Calculated properties

With PBEsol on HSE06 geometries, we obtain for La on Zr's site next to Ti on Zr's site in monoclinic ZrO2 (space group P21/c) (charge 0, spin 1/2, about C1 symmetry, nucleus: O with 1 O at 2.16 Å and 3 Zr at 2.16 to 2.20 Å, with the most spin) (remark: a lower, rearranged state exists) a ¹⁷O Fermi contact term of -40.7 MHz, a ¹⁷O dipolar hyperfine coupling T (A∥ = a_iso + 2T) of -81.4 MHz, a ¹⁷O quadrupolar coupling constant CQ of -7.21 MHz and a spin density integrated over the atom's Voronoi cell of 0.519 electrons.
With HSE06 on r2SCAN geometries, we obtain for a Zn atom (bonded to 4 O; 3.18 Å from the defect) at an O vacancy holding one H (charge -1; as H on metal; the missing O was bonded to 4 Zn; nearest metals Zn at 1.7 Å, Zn at 1.7 Å, Zn at 1.9 Å, Zn at 2.3 Å and Zn at 3.2 Å) in non-crystalline In-Zn oxide of metal composition In:Zn = 1:2 (remark: such values missed their lab check; a learned potential made the glass; it may ionize in a larger cell; metals trap two of the electrons, and in HSE06 such forms are almost never as stable as charge +1) a nuclear quadrupole coupling constant C_Q of ⁶⁷Zn of -22.2 MHz.
With DFT-HSE06, we obtain for Ge/Sn co-substituted ZrO₂ (monoclinic, P21/c) with cation fractions of 6.25% and 6.25%, respectively (zero stress, one Zr₂₈Ge₂Sn₂O₆₄ special quasirandom structure (SQS)) (remark: not checked against measurements) a shortest pseudocubic lattice parameter of 5.125 Å, an intermediate pseudocubic lattice constant of 5.129 Å and a max(apc, bpc, cpc) of 5.370 Å.
Calculations on HCHO* → HCO* + H* on Ru(0001) at a DMBD precoverage of 1.3 nm⁻² (1.59 nm² cell, dmbd: 2,3-dimethylbutadiene) with harmonic transition-state theory on rev-vdW-DF2 (remark: this method missed its lab check on clean surfaces' barriers; any barrier to entering the layer is left out) yield a log10 γ (reaction probability per gas-phase collision with the surface, no blocking by the layer, 300 °C) of 0.0.
Calculations on C_O + F near the interface of amorphous Al₂O₃ on amorphous InGaZnO₄ (1.2 Å deep in a-InGaZnO₄, measured from interface 1) with DFT-r2SCAN (remark: one site in one model; includes a wider rearrangement of the stack; an unsure charge correction; its depth differs with its charge; not checked against measurements) yield a passivation reaction energy at the midgap Fermi level of amorphous InGaZnO₄, chemical potential set by F₂ molecules (negative if exothermic) of -3.21 eV and a defect passivation energy using HF precursor, 1/2 H₂ released, mid-gap Fermi level of amorphous InGaZnO₄ (negative = energy released) of -0.39 eV.
With HSE06-D3//r2SCAN+rVV10, we obtain for PH3 adsorbed on β-Si3N4(10-10) with 4.5 NH2 and 4.5 NH per nm² (coverage 0.76 per nm², intact) (remark: not checked against measurements) an Ead (negative values indicate attraction to the surface) of -0.42 eV.
Calculations on oxygen interstitial in the subsurface region of Al₃Ta(110) (Al-terminated) (O areal density 1.4 nm⁻², energetically preferred site between 2.15 and 5 Å deep) with rev-vdW-DF2 yield a wavenumber ν̃ of the lowest of three localised oxygen vibrations in a static lattice of 227 cm^-1, a frequency ν of the second stiffest of the three localized O modes with the host held fixed of 262 cm^-1 and a highest of the three vibrational frequencies of O (host atoms fixed) of 470 cm^-1.
With r2SCAN molecular dynamics, we obtain for the recoil ejection of HF from the surface of amorphous SiO₂ bearing free OH, reconstructed and then loaded with 5.5 HF per square nanometre (non-covalently held HF, kicked as one body along the outward normal with 1.144 eV, F depth 2.78 Å from the topmost atom, 1.45 nm² cell, 0 K, one trajectory) (remark: may be off, as the trajectory didn't conserve energy well; a learned potential made the glass) a largest substrate-atom displacement u_max at the instant the emitted HF gets clear of 0.60 Å.
With HSE06 ΔSCF on r2SCAN geometries, we obtain for nitrogen-site sulfur complexed with nitrogen-site sulfur in zinc-blende boron nitride (charge 0, atom: B with 2 N at 1.49 to 1.51 Å, 1 B at 1.64 Å and 2 S at 1.73 to 2.23 Å, 1.7 Å from the defect) (remark: such values missed their lab check, which had only other elements) a ΔEB(B 1s) relative to the perfect crystal of -2.66 eV.
With r2SCAN ΔSCF on r2SCAN+rVV10 geometries, we obtain for an N atom (in C12H29N3Ta; bonded to 2 C and Ta, and to Ti of the surface) of the adsorbed product of the step Ta(NtBu)(NEt2)3 → Ta(NtBu)(NEt2)2* + NEt2* on bare TiN(100) (coverage 0.86 per nm²) (remark: its lab check passed, but had no case like this; the product may have lower forms; the hole is probably overscreened in this small cell) a N 1s binding energy (referenced to the Fermi level, calibrated to one measured line) of 399.20 eV, a ΔEB(N 1s) relative to the substrate line of 1.98 eV and a final-state contribution to the N 1s core-level shift relative to the substrate peak of 0.95 eV.
With r2SCAN+rVV10, we obtain for a Ga atom (bonded to 3 C, and to Ge of the surface) of intact adsorbed GaEt3 on bare Ge(100) in the p(2×2) buckled-dimer reconstruction (θ = 0.78 nm⁻²) (remark: at best metastable, as a reacted form is lower) a Ga-C bond length (min) of 1.98 Å, a longest Ga–C bond of 2.07 Å, a Ga–Ge(surf) bond length of 2.62 Å and a height h above the top non-H atom of the adsorbate-free slab of 1.9 Å.
Calculations on germanium-site palladium in orthorhombic germanium selenide with r2SCAN+rVV10 with HSE06 band edges (remark: a further charge may be stable) yield a highest stable charge q of 0.00 e and a lowest stable charge state q of -2 e.
Calculations on WCl₅ adsorbed on the hydroxylated bixbyite Y₂O₃ (111) surface (3.1 bridging OH nm⁻²) (adsorbed as the whole molecule, 0.52 per square nanometre) with ωB97M-V//r2SCAN+rVV10 (remark: not checked against measurements; at best metastable, as a reacted form is lower in r2SCAN+rVV10; a bond of the surface opens) yield an Ead (negative values indicate attraction to the surface) of -4.29 eV.
With HSE06 on r2SCAN geometries, we obtain for an O atom (bonded to 3 In; 3.70 Å from the defect) at an O vacancy (charge 0; the missing O was bonded to 1 In, 2 Ga and 1 Zn; nearest metals Ga at 1.8 Å, In at 1.8 Å, Zn at 2.5 Å, Ga at 2.5 Å and Ga at 3.5 Å) in amorphous In-Ga-Zn-O (In:Ga:Zn = 3:2:1) (remark: such values missed their lab check; a learned potential made the glass) a ¹⁷O C_Q of -4.81 MHz.
Calculations on the reaction CHCHCCHCH* + O* → CHCHCCHC* + OH* on Ir(100) with harmonic transition-state theory on RPBE//rev-vdW-DF2 (remark: a lower minimum lies just before the saddle) yield a log10 k_fwd (s⁻¹ per site, unit coverages) at 200 °C of 6.2, a log10 k_fwd (s⁻¹ per site, unit coverages) at 300 °C of 7.4 and a log10 k_fwd (s⁻¹ per site, unit coverages) at 400 °C of 8.2.
With DFT-HSE06, we obtain for P at the Si site with added H near the interface of a HfO₂/SiO₂ bilayer on Si₀.₇₅Ge₀.₂₅(001) strained to match Si (7.3 Å deep in Si₀.₇₅Ge₀.₂₅, from interface 1 at its top (001) face bordering SiO₂) (remark: one site in one model; the passivant doesn't stay bonded at the defect; not checked against measurements) a H binding energy, EF at the valence band top of Si₀.₇₅Ge₀.₂₅, reference interstitial H 6.6 Å into Si₀.₇₅Ge₀.₂₅, positive when bound of -0.33 eV.
Calculations on hafnium-site titanium complexed with oxygen-site fluorine in monoclinic hafnia (space group P2₁/c, monoclinic) (charge 0, spin 1/2, on the O site with 3 Hf at a mean 2.08 Å, about C1 symmetry, nucleus: Hf with 7 O at 2.06 to 2.26 Å, 3.33 Å from the atom with the most spin) with r2SCAN on HSE06 geometries (remark: hardly checked against measurements for such a metal; the isotropic part lacks core polarization) yield an isotropic hyperfine coupling constant of ¹⁷⁷Hf of 9.46 MHz and a ¹⁷⁷Hf anisotropic hyperfine parameter b (A∥ = a + 2b) of 0.22 MHz.
Calculations on thermal ALD of Co on Co(0001) from Co(iPr-amd)2, then HCHO (doses: 10 Pa for 2 s then 100 Pa for 10 s, with 5 s purges, iPr-amd: N,N'-diisopropylacetamidinate) with a mean-field microkinetic model on r2SCAN+rVV10//rev-vdW-DF2 (worse than guessing on published processes) (remark: this model missed its lab check; the precursor already loosens a ligand as it lands; the model has no sink for the precursor's carbon, so any that stays limits growth; the precursor may be bound too weakly, as this method favours another spin; saturation is unsure, as dense layers rebuild the surface; no growth of Co, with solid C favoured; that may be false, as this functional puts deposition too far uphill) yield a net Co GPC at 100 °C of 0.00 atoms/nm², a net Co GPC at 200 °C of 0.00 atoms/nm², a net Co GPC at 300 °C of 0.00 atoms/nm² and a net Co GPC at 400 °C of 0.0072 atoms/nm².
Calculations on gaseous WO2(CH3N(CH3)NH)Cl with ωB97X-D3(BJ) yield an electric dipole magnitude of 6.86 D.
With HSE06 on r2SCAN geometries, we obtain for a metal with a share of the trapped electrons at an O vacancy holding one H (charge -1; with two electrons trapped on metals) in amorphous In-Ga-Zn-O (In:Ga:Zn = 1:4:1) (remark: such values missed their lab check, which had only other elements; a learned potential made the glass; some sites may ionize in a larger cell; some sites include a lasting rearrangement of the glass; most sites are probably less stable than at charge +1) a mean abs(C_Q) of ¹¹⁵In over 11 sites where the atom is In of 277 MHz, a smallest ¹¹⁵In NMR quadrupolar coupling magnitude C_Q among 11 sites where the atom in question is indium of 97 MHz, a highest absolute value of C_Q(¹¹⁵In) across 11 sites occupied by indium of 536 MHz, a 1σ dispersion in the magnitude of C_Q (e²qQ/h) for ¹¹⁵In over 11 indium sites of 126 MHz, a mean abs(C_Q) of ¹¹⁵In bonded to 4 O (5 sites) of 302 MHz and a mean abs(C_Q) of ¹¹⁵In bonded to 5 O (3 sites) of 219 MHz.
With HSE06 on r2SCAN geometries, we obtain for a Ga atom (bonded to 4 O; 3.57 Å from the defect) at interstitial H (charge -1; as H on metal; nearest metals Ga at 1.7 Å, Ga at 1.8 Å, Ga at 2.8 Å, Ga at 3.0 Å and Ga at 3.6 Å) in non-crystalline Ga-Zn oxide of metal composition Ga:Zn = 5:1 (remark: such values missed their lab check; a learned potential made the glass; usually not the lowest form at this charge; includes a lasting rearrangement of the glass) a ⁷¹Ga quadrupolar coupling constant C_Q of -20.6 MHz.
Calculations on zirconium trialuminide (space group I4/mmm, tetragonal) (D0₂₃ structure, uniaxial tension along [100], all other stresses relaxed) with DFT-r2SCAN yield an initial modulus of elasticity of 201 GPa.
With DFT-PBEsol, we obtain for strontium and silicon co-doped zinc blende GaN, 4.17 at.% Sr and 4.17 at.% Si on the cation sublattice (zero stress, one Ga₄₄Sr₂Si₂N₄₈ special quasirandom structure (SQS)) (remark: not checked against measurements) an E − Ewz of 29.4 meV per formula unit.
With HSE06 (partly with r2SCAN force constants) + T-matrix and Boltzmann transport, we obtain for manganese on a lattice site in diamond cubic silicon (space group Fd-3m, cubic) (defect conc. 1E20/cm3, q = +1, 2 unpaired e⁻, excl. free-carrier scattering) (remark: the same calculation in r2SCAN missed its lab check on dopants that give free carriers; leaves out scattering by the defect's spin or reorientation; from a small supercell, whose images affect the defect strongly) a κph at 300 K for a 20 nm phonon-boundary scattering length of 12.8 W m⁻¹ K⁻¹, a κph at 300 K for a 100 nm phonon-boundary scattering length of 23.4 W m⁻¹ K⁻¹ and a κph at 300 K for a 1000 nm phonon-boundary scattering length of 36.0 W m⁻¹ K⁻¹.
Calculations on an O atom (bonded to 2 Ga and 1 Zn; to 3 Ga and 1 Zn without the defect; 3.59 Å from the defect) at an O vacancy (charge +2; the missing O was bonded to 2 Ga and 1 Zn; nearest metals Zn at 1.7 Å, Ga at 2.2 Å, Ga at 2.6 Å, Ga at 3.1 Å and Zn at 3.1 Å) in non-crystalline Ga-Zn oxide of metal composition Ga:Zn = 2:1 with HSE06 on r2SCAN geometries (remark: such values missed their lab check; a learned potential made the glass; includes a lasting rearrangement of the glass) yield a ¹⁷O C_Q of 5.34 MHz.
Calculations on the third transition state in the aqueous cleavage of the Si-N bond of Si(OSiH3)2(NH2)-NHSiH3 (a cluster model of silicon oxynitride) by F⁻ with NH4⁺ (3 further explicit waters, etchant at 1 mol/L, its parts already together, associative path; at this point: Si-O forms) with ωB97M-V/SMD//B3LYP-D4 yield a Wiberg bond order between the central Si and the leaving N of 0.73, a central Si atomic charge (IAO) of 1.82 e, a net atomic charge of the leaving N from IAO population analysis of -1.17 e and a Wiberg bond order of the Si–O bond being formed of 0.12.
Calculations on the etch step *Ga + *OH + HBr(g) → *Ga-Br + H2O(g) (HBr turning OH into H2O; once the site has reacted with 1 HBr) on β-Ga₂O₃(010) surface without terminating groups (in-plane cell area of 1.37 nm²) with r2SCAN+rVV10 (remark: not checked against measurements; the surface is metastable, as it has a lower form) yield an E_ads = E(surface + reactant) − E(surface) − E(reactant) of -0.70 eV, an energy of the separated products relative to the separated reactants of -0.09 eV and an energy change on forming the adsorbed products from the separated reactants of -1.47 eV.
Calculations on randomly placed interstitial O atoms in Mo3Si (space group Pm-3n) (12.0 per 100 lattice sites, atoms at rest, averaged over directions) with r2SCAN + Kubo-Greenwood on PBEsol geometries (remark: not checked against measurements; the interstitials may not be on their most stable site; another site could change it twofold or more) yield a ρ_res of 111 μΩ cm and a residual electrical resistivity normalized by defect concentration of 9.3 μΩ cm per % of sites.
Calculations on Al₃Ir (space group P6₃/mmc, hexagonal) with PBEsol + non-self-consistent spin-orbit coupling on rescaled r2SCAN geometries (remark: not checked against measurements) yield a bulk ballistic G/A along [0001] (T = 300 K) of 0.379 ×10¹⁵ S/m².
Calculations on indium-site lead in bixbyite indium(III) oxide (C2 site of the In sublattice, net charge +1, 1x10^20 defects per cm^3, ignoring scattering by free electrons and holes) with PBEsol (partly with r2SCAN force constants) + T-matrix and Boltzmann transport (remark: the same calculation in r2SCAN missed its lab check on dopants that give free carriers) yield a lattice thermal conductivity at 300 K with defect scattering from the mass difference only of 11.7 W m⁻¹ K⁻¹.
Calculations on a Si dangling bond (backed by three C) with added O near the interface of nitrided SiO2 on the polar faces of 4H-SiC (0.7 Å into the 4H-SiC from interface 1, the Si face, (0001), of 4H-SiC against nitrided SiO2) with DFT-r2SCAN (remark: one site in one model; the site was built around H, so may be tight; a lower structure may be missing; the passivant also bonds to other atoms; a nearby site is lower; a lower state of another sort isn't counted; not checked against measurements) yield an O binding energy at fixed charge state q = +1 (free-atom reference, positive = bound) of 3.33 eV.
With ωB97M-V//r2SCAN+rVV10, we obtain for the ligand transfer F* + SiCl4 → Cl* + SiFCl3, which hands Cl to a top In atom (originally bonded to 6 F; already with 2 Cl in place of as many F) on InF₃(01-12) facet (cell area 1.17 nm²) (remark: not checked against measurements; other bonds change too) a net reaction energy including product desorption, relative to the separated reactants of -0.21 eV, an energy of the adsorbed product state with respect to the separated reactants of -1.00 eV and a ΔE_des of the gaseous product of 0.79 eV.